According to AM05, fcc Ni (NM calculation) (remark: doubtful: it includes the strain energy of another functional's geometry) has an energy with respect to the ferromagnetically initialized state of 45.12 meV per Ni atom.